Ga4PdNiCo4Ir2Mn4 in I-42m by r2SCAN → mean density of states in a window of roughly ±0.4 eV centred on E_F 0.424 states/eV per atom, spin polarization ratio near the Fermi energy 19.03 %, largest atomic spin magnetic moment 3.501 μB, mixing energy relative to Mn2IrCo2NiGa2 and Mn2IrCo2PdGa2 in the P-4m2 structure -0.101 meV atom⁻¹
Sn2Ti2Sc2O in I4/mmm, Cl at the O position, 1 in 5 by r2SCAN → mean density of states in a window of roughly ±0.4 eV centred on E_F 0.812 states/eV per atom
Al4NiRhIr2 in P4mm by PBEsol → mean density of states in a window of roughly ±0.4 eV centred on E_F 0.324 states/eV per atom
Zn4Cd3O7 in Cm, Fe at the Zn position (site 1 of 4), 1 in 12 by r2SCAN (remark: doubtful: the moment doesn't fit the electron count, so bands are partly filled on this k-mesh) → net μ_spin per cell 4.64 μB, largest atomic spin magnetic moment 3.718 μB
(001) TlAt surface in Fm-3m, 7.0 Å film by HISS (remark: doubtful: the k-points may have missed a band edge, or a crossing of bands) → valence band maximum below the vacuum level 5.78 eV
ZnPS3 in R-3, sheet, 2 layers by r2SCAN+D3(BJ) → valence band maximum below the vacuum level 6.34 eV
CdNa2Br4 in Cmmm by mBEEF → calculated largest gap near E_F 3.970 eV, calculated ε(lowest unoccupied) − ε(highest occupied) 3.970 eV
Ca2Ir2GaSi in P4mm, Y substituting for Ca (8-fold site), 1 in 8 by SOGGA (remark: doubtful: it includes the strain energy of another functional's geometry) → substitutional energy -0.47 eV
GeSiN2O in Pmm2, neutral Ge vacancy, 40-atom cell by PBEsol → net μ_spin per cell 4 μB, largest atomic spin magnetic moment 0.643 μB
InScN2 in P-4m2, neutral missing Sc atom, 32-atom cell, from the pure elements by SevenNet-0 (machine-learned potential) → E_f 9.49 eV
Al6P5Sb in P3m1, S at the P position (site 5 of 5), 1 in 15 by HSE06 → substitutional energy 0.71 eV
(001) KAsF6 surface in C2/m, 4.2 Å film by PBEsol → surface energy 0.04 J m-2
VB2, slab cut parallel to the (10-11) plane, about 8 Å thick, with Ta for the outermost V by PBEsol → vacuum work function 4.44 eV
(110) Al5Fe3 surface in P4/mmm, 6.2 Å film by PET-OMat-S (machine-learned potential) → surface energy 1.83 J m-2
AlZn2PdY4, slab cut parallel to the (10-10) plane, about 7 Å thick ({211} on the underlying cubic axes), with In for the outermost Al by PBEsol → mean distance to the closest neighbouring atom 2.910 Å, vertical distance between the top and bottom atoms 5.998 Å, nearest-neighbor distance between a substituted site and the rest of the film 3.113 Å
(110) CuRu2Sc3 surface in P4/mmm, 9.1 Å film by PBEsol → vacuum work function 4.04 eV
Mg2GeSi2O8 in C2/m by PBEsol → m_e* 0.42 m_e
Cd2SeTe in P-4m2, neutral Te interstitial, 32-atom cell, from the pure elements by MACE-MPA-0 (machine-learned potential) → E_f 1.40 eV
Hf6Ir5Rh in P-1, neutral Ir vacancy (next to 8 Hf, 4 Ir and 2 Rh), 24-atom cell, from the pure elements by r2SCAN+SOC (remark: doubtful: it includes the strain energy of another functional's geometry) → E_f 2.48 eV
(11-20) ZnK4Sb2 surface in R-3m, 11.9 Å film by HSE12 → calculated band gap 1.32 eV
L10 VIr in P4/mmm, As substituting for Ir, 1 in 16 by PBEsol → substitutional energy 0.31 eV
GaIn5N6 in R3, neutral Ga antisite on the In site (site 1 of 3), 24-atom cell by r2SCAN → average outward relaxation of the first-neighbor shell around the defect -0.156 Å, largest displacement magnitude among host-lattice atoms 0.167 Å
SrPdAuGa2 in Cmme, Pt substituting for Pd, 1 in 6 by BEEF-vdW → mean density of states in a window of roughly ±0.4 eV centred on E_F 0.494 states/eV per atom
Nb2TiSnS8 in Cm by HSE12 → calculated band gap 0.00 eV